Calculated properties

rev-vdW-DF2//r2SCAN+rVV10 gives the ligand transfer F* + Si(CH3)4 → CH3* + SiF(CH3)3, which hands CH3 to a top Ga atom (originally bonded to 3 F and 2 O) on fluorinated β-Ga2O3(010), with 11.6 F per nm² (1.37 nm² cell) (remark: r2SCAN+rVV10 missed its lab check on barriers; a lower path may exist; the surface is metastable, as it has a lower form) a ΔE‡ relative to the adsorbed state of 0.51 eV, an energy of the transition state relative to the isolated reactants of -0.08 eV and a reverse reaction barrier with the products still adsorbed of 1.29 eV.
r2SCAN+rVV10 predicts that H-adsorbed Al(111) (θ = 1.2 H/nm², initially adsorbate-free surface) (surface unit cell of 0.83 nm²) (remark: this method missed its lab check on level shifts) has an electron work function of 4.15 eV and a work function shift with respect to the unmodified surface of -0.04 eV.
ωB97M-V/SMD//B3LYP-D4 predicts that the aqueous cleavage of the Si-Si bond of SiF3-SiH3 (a cluster model of silicon) by OH⁻ (3 further explicit waters, etchant at 1 mol/L, associative path) (remark: this method missed its lab check; no saddle was found, so a constrained structure stands in for it) has a free energy of the Si–O bond-forming transition state TS1 relative to the isolated reactants at 25 °C of 41.1 kJ/mol.
DD-PBE0 gives a-In-Ga-O (In:Ga = 3:1) containing an O_i defect (local structure when q = 0: peroxide unit, O–Ga/O–In = 1.96/2.20 Å for one O and 1.88/2.56 Å for the other) (remark: a learned potential made the glass; not checked against measurements, and a related check on crystals missed; a single hole may be bound too weakly; one site in one model) a correlation energy U of -0.80 eV.
r2SCAN+rVV10 predicts that MoF6 adsorbed on bare Co(0001) (0.84 nm² cell) has a difference in cell dipole moment, after minus before adsorption (positive if its positive end points outward) of -0.40 e Å, a ΔΦ$_{ads}$ of 0.87 eV, a zero-point energy (ZPE) contribution to the adsorption energy of -0.03 eV and a molar entropy of adsorption (harmonic) at 250 °C and 1 bar of -147 J/(mol K).
PBE0-D3(BJ)//ωB97X-D3(BJ) gives the gas-phase DI channel e⁻ + Rh(O)H → 2e⁻ + RhO⁺ + H (remark: not checked against measurements) a thermochemical onset at 0 K of 11.18 eV.
HSE06 on r2SCAN geometries predicts that an O atom (bonded to 2 In and 1 Ga at 1.88 to 2.11 Å) in amorphous InGaZnO4 of low density (4.75 g/cm³) (defect-free, quenched sample 7) (remark: such values missed their lab check; a learned potential made the glass) has a C_Q(¹⁷O) of 5.58 MHz.
scalar-relativistic r2SCAN predicts that an isolated system of one neutral magnesium atom and one neutral vanadium atom (lowest-lying state found, rV(r)/(Z_1Z_2) in atomic units) (remark: not checked against measurements; r2SCAN's free V atom has a configuration that isn't the lowest in CCSD(T)) has a screening function at an interatomic distance of 0.8 Å of 0.0299, a screening function at an interatomic distance of 0.9 Å of 0.0226, a screening function at an interatomic distance of 1 Å of 0.0163, a screening function at an interatomic distance of 1.1 Å of 0.0117, a screening function at an interatomic distance of 1.2 Å of 0.00837 and a screening function at an interatomic distance of 1.3 Å of 0.00611.
LAK + Boltzmann transport gives D019 Al3Y(0001) with a flat, clean surface (A = 137 Å² per surface cell) (remark: the same calculation in r2SCAN missed its lab check on pure metals) a degree of diffuse electron scattering, 1 - p (0 when purely specular) of 0.323, an excess resistivity × film thickness per surface, thick-film limit of 18.50 μΩ cm nm, a non-specularity 1 − p of electron scattering, unrelaxed geometry (0 if specular) of 0.327 and a thickness-normalised excess resistivity Δρ·d for one surface of a thick film, 100% diffuse scattering of 57.34 μΩ cm nm.
binary-encounter-Bethe (BEB) theory on Hartree-Fock orbitals with an ωB97M-V threshold predicts that gaseous Hf(OMe)4(OH2) (name: aquatetramethoxohafnium) (remark: not checked against measurements; Hartree-Fock's electronic state may differ from DFT's) has a Maxwell-averaged electron ionisation rate coefficient ⟨σv⟩ at T$_e$ = 2 eV of 4e-16 m³/s, a Maxwell-averaged electron ionisation rate coefficient ⟨σv⟩ at T$_e$ = 3 eV of 3.4e-15 m³/s, a Maxwell-averaged electron ionisation rate coefficient ⟨σv⟩ at T$_e$ = 5 eV of 2.4e-14 m³/s and a Maxwell-averaged electron ionisation rate coefficient ⟨σv⟩ at T$_e$ = 10 eV of 1.4e-13 m³/s.
r2SCAN+rVV10 predicts that wurtzite GaN with Gd on 8.33% of the cation sites ((0001) film at -1% biaxial strain, one quasi-random Ga44Gd4N48 cell, single domain) (remark: this method missed its lab check) has a piezoelectric charge constant d$_{33}$,f of a clamped film, perpendicular to the film plane of 2.49 pm/V.
HSE06 predicts that wurtzite Al$_{0.67}$Sc$_{0.33}$N with 4.17% of the anions replaced by P (no applied stress, one SQS realization with cell contents Al$_{32}$Sc$_{16}$P$_2$N$_{46}$) (remark: not checked against measurements) has a lattice parameter a of 3.288 Å and a c-axis lattice parameter of 5.058 Å.
HSE06 at r2SCAN's lattice predicts that a complex of a carbon interstitial and a platinum substitutional in silicon-I (charge +1, Cs symmetry, local vibrational mode: the highest of 2) has a harmonic wavenumber for a supercell of 64 lattice sites with single-k-point sampling of 1014 cm-1.
r2SCAN gives B-doped wurtzite AlN with B on 8.33% of cation sites ((0001) film, equibiaxial strain -1%, one SQS realization, cell contents Al$_{44}$B$_4$N$_{48}$) (remark: not checked against measurements) a lattice parameter a of 3.034 Å and a c-axis lattice parameter of 4.940 Å.
PBEsol predicts that the band of the bend of OH bonded to Hf and Zr (mixed with the Hf-O stretch of OH bonded to Hf and Zr; the lower in wavenumber of 2 such; one mode per cell) at the reacting site after the step Hf-O-H* + ZrCl4 → Hf-O-ZrCl3* + HCl (earlier: HfCl4 binds at O-H and loses Cl as HCl, then H2O replaces the grafted group's Cl with OH, releasing HCl (three times)) on hydroxylated α-cristobalite SiO$_2$(101) (single silanols, 4.9 OH/nm²) (1.6 nm² supercell) (remark: not checked against measurements; the product may have lower forms; rough, from few k-points) has an infrared band strength per cell, summed over the two in-plane axes of 54 km/mol.
RPBE//rev-vdW-DF2 gives CH$_3$NHCH(a) → CH$_3$NHC(a) + H(a) on the Ru(10$\bar{1}$1) facet a barrier height from the adsorbed reactant to the transition state of 0.36 eV.
HSE06-D3(BJ)//r2SCAN+rVV10 gives the reaction SiH2Cl2(g) → SiH2Cl* + Cl* (dissociative adsorption) at two neighbouring rebonded atoms at a step's foot (bare Ge and bare Ge) on stepped silicon (001)-(2×1) surface, rebonded SB edge structure, all other surface sites capped by H (surface cell area 4.73 nm²) (remark: r2SCAN+rVV10 missed its lab check on barriers) a transition-state energy relative to the adsorbed state of 0.17 eV, an apparent activation energy (TS relative to the separated reactants) of -0.43 eV and an E$_a$,rev of 1.67 eV.
ωB97M-V//ωB97X-D3(BJ) gives gaseous Ga(NEtMe)2 (name: bis(ethylmethylamido)gallium) an energy of the relaxed cation relative to the cation at the neutral geometry of -1.33 eV and an anion relaxation energy (E$_{relaxed}$ − E$_{neutral}$ geometry) of -0.60 eV.
rev-vdW-DF2 gives MoO$_2$Cl adsorbed on the Mo/N-terminated (001) surface of β-Mo$_2$N (remark: this method missed its lab check) an adsorption energy (negative values indicate binding) of -5.43 eV and a reaction energy to form it from solid molybdenum and gaseous HCl, H$_2$O and H$_2$ of -3.65 eV.
PBEsol predicts that the (11-26)[1-100] symmetric tilt grain boundary in hcp Os (remark: not checked against measurements) has a work of separation into two free surfaces of 5.98 J/m^2.
r2SCAN predicts that an O atom (bonded to 3 Ga at 1.85 to 1.96 Å) in amorphous multicomponent oxide with In, Ga and Zn cations in a mole ratio of 1:3:2 (quenched, defect-free, sample ID 4) (remark: such values missed their lab check; a learned potential made the glass) has a C_Q(¹⁷O) of 5.67 MHz and an asymmetry parameter η of the electric field gradient tensor of 0.42.
r2SCAN ΔSCF gives an O atom (neighbours In at 2.10 Å (which has 5 O), In at 2.17 Å (6 O), In at 2.18 Å (4 O), In at 2.42 Å (6 O); 2.59 Å from the defect) at interstitial H (charge -1; as H on metal; nearest metals In at 1.9 Å, In at 2.0 Å, Ga at 2.8 Å, In at 3.0 Å and In at 3.1 Å) in amorphous multicomponent oxide with In, Ga and Zn cations in a mole ratio of 4:1:1 (remark: not checked against measurements; a learned potential made the glass; usually not the lowest form at this charge; without the cell's charged background, about 0.2 eV higher per unit of positive charge) an oxygen 1s core-level binding energy minus its mean value in the film without defects of -0.57 eV.
scalar-relativistic PBE0 predicts that an isolated pair of neutral O and Fe atoms (lowest electronic state found, head-on collision, by centre-of-mass energy) (remark: not checked against measurements) has a minimum internuclear distance at a collision energy of 1 eV of 1.238 Å, a minimum internuclear distance at a collision energy of 3 eV of 1.194 Å, a minimum internuclear distance at a collision energy of 10 eV of 1.091 Å, a minimum internuclear distance at a collision energy of 30 eV of 0.925 Å, a minimum internuclear distance at a collision energy of 100 eV of 0.719 Å and a minimum internuclear distance at a collision energy of 300 eV of 0.548 Å.
rev-vdW-DF2 gives the reaction acac* → CH3C(O)CHC(CH2)O* + H* on Si-terminated CoSi2(111) (acac: acetylacetonate) a carbon-hydrogen distance in the activated complex (bond being broken) of 1.60 Å, a magnitude of the TS imaginary frequency with the slab atoms held fixed of 874 cm-1, a net adsorbate charge at the transition state from Bader analysis of -1.44 e and a ΔE$_{ZPE}$‡ for the forward reaction of -0.16 eV.